When Cu3Al [R-3m] is calculated with mBEEF (remark: doubtful), the DOS near E$_F$ (about ±0.2 eV) is 0.266 states/eV per atom and the avg. Fermi velocity v$_F$ is 8.068 10⁵ m/s.
When HfV$_3$P$_2$ [I4mm, No. 107] (+1.5% biaxial strain in the (110) plane) is calculated with MS-B86bl, the DOS near E$_F$ (about ±0.2 eV) is 0.736 states/eV per atom, the strain energy per atom is 8.216 meV/atom and the mean in-plane stress (negative in compression) is 6.303 GPa.
When ZrPd2Zn3 [P4mm] (on the lattice of TiPd2Zn3) is calculated with r²SCAN, the DOS near E$_F$ (about ±0.2 eV) is 0.570 states/eV per atom.
We ran rev-vdW-DF2+SOC on ScTiPt2 [P4/mmm] and found that its DOS near E$_F$ (about ±0.2 eV) is 0.944 states/eV per atom.
We ran r²SCAN on Ta$_2$MoN$_3$ [R32, No. 155] and found that its DOS near E$_F$ (about ±0.2 eV) is 0.380 states/eV per atom.
We ran rev-vdW-DF2 on MoCu$_2$Au$_2$ [P-3m1, No. 164] (on the lattice of MoPd2Au2) and found that its DOS near E$_F$ (about ±0.2 eV) is 0.568 states/eV per atom.
When ZrSi$_2$CGe$_2$ [Imm2, No. 44] is calculated with rev-vdW-DF2 (remark: doubtful), the DOS near E$_F$ (about ±0.2 eV) is 0.394 states/eV per atom.
When C54 titanium disilicide [Fddd, No. 70] (+1.2% uniaxial strain along [100]) is calculated with TM, the DOS near E$_F$ (about ±0.2 eV) is 0.360 states/eV per atom, the strain energy per atom is 1.921 meV/atom and the uniaxial stress σ (positive in tension) is 3.928 GPa.
When PdSnSb [F-43m, No. 216] is calculated with GGA-PBEsol, the DOS near E$_F$ (about ±0.2 eV) is 0.586 states/eV per atom and the avg. Fermi velocity v$_F$ is 7.366 10⁵ m/s.
We ran optB86b-vdW on Ge$_6$SiC [R3m, No. 160] (-1% uniaxial strain along [0001]) and found that its DOS near E$_F$ (about ±0.2 eV) is 0.069 states/eV per atom.
When PtPd$_2$ [Cmcm, No. 63] (on the lattice of PtNi2) is calculated with rev-vdW-DF2, the DOS near E$_F$ (about ±0.2 eV) is 1.462 states/eV per atom.
We ran AM05 on Co2NiGe2 [R3m] and found that its DOS near E$_F$ (about ±0.2 eV) is 0.502 states/eV per atom.
We ran HSE on SrAg4P2 [R-3m] and found that its DOS near E$_F$ (about ±0.2 eV) is 0.030 states/eV per atom, its Voigt–Reuss–Hill shear modulus is 26.97 GPa, its Young's modulus E in the Hill approximation is 71.56 GPa, its elastic stiffness constant C$_{11}$ is 129.1 GPa, its elastic stiffness constant C$_{12}$ is 63.63 GPa and its elastic stiffness constant C$_{13}$ is 36.68 GPa.
We ran r²SCAN on In2Ga3AsBi4 [Imm2] (on the lattice of In2Ga3AsSb4) and found that its DOS near E$_F$ (about ±0.2 eV) is 0.052 states/eV per atom.
We ran r²SCAN on Hf$_3$NbC$_2$N$_2$ [P-6m2, No. 187] and found that its DOS near E$_F$ (about ±0.2 eV) is 0.229 states/eV per atom.
When V$_6$ZnSb [Pm-3, No. 200] is calculated with WC, the DOS near E$_F$ (about ±0.2 eV) is 1.751 states/eV per atom.
When Hf$_2$GaSb$_3$ [P-4m2, No. 115] is calculated with SCAN, the DOS near E$_F$ (about ±0.2 eV) is 0.370 states/eV per atom.
We ran DFT-LDA on Co$_2$AlSi [Fm-3m, No. 225] (-0.8% biaxial strain in the (110) plane) and found that its DOS near E$_F$ (about ±0.2 eV) is 0.607 states/eV per atom, its avg. Fermi velocity v$_F$ is 3.390 10⁵ m/s, its spin polarization near E$_F$ is 0.92 %, its maximum site-projected spin moment is 0.444 Bohr magnetons, its strain energy per atom is 1.933 meV/atom and its mean in-plane stress (negative in compression) is -3.607 GPa.
We ran LAK on dinickel boride [I4/mcm, No. 140] (at 8 GPa) and found that its DOS near E$_F$ (about ±0.2 eV) is 0.570 states/eV per atom.
We ran rVV10 on HfRh$_2$Zn [Fm-3m, No. 225] (on the lattice of HfAu2Zn) and found that its DOS near E$_F$ (about ±0.2 eV) is 0.433 states/eV per atom and its avg. Fermi velocity v$_F$ is 3.515 10⁵ m/s.
When Pd$_2$AgGa [I4/mmm, No. 139] is calculated with HSE03+SOC, the DOS near E$_F$ (about ±0.2 eV) is 0.216 states/eV per atom and the avg. Fermi velocity v$_F$ is 11.56 10⁵ m/s.
We ran r2SCAN+rVV10 on Hf$_3$RuN$_4$ [Cmmm, No. 65] and found that its DOS near E$_F$ (about ±0.2 eV) is 0.417 states/eV per atom.
We ran SCAN on NbNiCuAl [F-43m, No. 216] (on the lattice of ZrNiCuAl) and found that its DOS near E$_F$ (about ±0.2 eV) is 0.529 states/eV per atom, its avg. Fermi velocity v$_F$ is 3.882 10⁵ m/s and its maximum site-projected spin moment is 0.000 Bohr magnetons.
We ran r²SCAN on Mo$_4$InB$_2$P [P-6m2, No. 187] and found that its DOS near E$_F$ (about ±0.2 eV) is 0.457 states/eV per atom.